compound & symmetry & system & experiment & theory & result \\
\hline
cubic SrSnO3 & Pm-3m & - & SrSnO3 (perovskite, Pnma): density 6.434 g/cm³ (from unit-cell volume) & DFT-r2SCAN & cell parameter a 4.067 Å; mass per unit volume 6.278 g/cm3; average nearest-neighbor distance ⟨dNN⟩ 2.202 Å; shortest Sn nearest-neighbor distance 2.033 Å \\
GeSi2O6 & C222 & +0.5% uniaxial strain along [001] & - & DFT-r2SCAN & cell parameter a 5.110 Å; unit-cell parameter b 9.002 Å; unit-cell parameter c 5.686 Å; mass per unit volume 2.854 g/cm3; average nearest-neighbor distance ⟨dNN⟩ 1.623 Å; minimum first-shell distance around Ge 1.727 Å \\
WS3 & Imma & +2% biaxial strain in the (010) plane & - & DFT-PBEsol & cell parameter a 6.845 Å; unit-cell parameter b 8.065 Å; unit-cell parameter c 5.612 Å; mass per unit volume 6.003 g/cm3; average nearest-neighbor distance ⟨dNN⟩ 2.290 Å; minimum first-shell distance around W 2.325 Å \\
In6AlP3Sb4 & R3m & at 1.5 GPa & - & DFT-PBEsol & cell parameter a 4.337 Å; unit-cell parameter c 74.60 Å; mass per unit volume 5.311 g/cm3; average nearest-neighbor distance ⟨dNN⟩ 2.605 Å; minimum first-shell distance around P 2.519 Å; maximum first-shell bond length around phosphorus 2.606 Å \\
Li2P3 & C2/m & at 1.5 GPa & - & PBE+D3(BJ) & cell parameter a 5.776 Å; unit-cell parameter b 15.06 Å; unit-cell parameter c 4.341 Å; mass per unit volume 2.047 g/cm3; average nearest-neighbor distance ⟨dNN⟩ 2.244 Å; minimum first-shell distance around Li 2.305 Å \\
NbWCSi & Pmm2 & - & - & DFT-PBEsol & cell parameter a 2.842 Å; unit-cell parameter b 2.863 Å; unit-cell parameter c 6.580 Å; mass per unit volume 9.828 g/cm3; average nearest-neighbor distance ⟨dNN⟩ 2.299 Å \\
TaSbO5 & I4mm & at 4.5 GPa & - & DFT-PBE & cell parameter a 5.299 Å; unit-cell parameter c 9.036 Å; mass per unit volume 5.010 g/cm3; average nearest-neighbor distance ⟨dNN⟩ 1.887 Å; minimum first-shell distance around O 1.844 Å; maximum first-shell bond length around oxygen 1.921 Å \\
Fe2SSe & - & sheet, +3% uniaxial strain along a shortest lattice vector & - & DFT-PBEsol & cell parameter a 3.723 Å; unit-cell parameter b 7.073 Å; average nearest-neighbor distance ⟨dNN⟩ 2.166 Å; thickness t measured between outermost atomic centres 2.765 Å; maximum first-shell bond length around iron 2.592 Å; in-plane transverse strain -1.447 % \\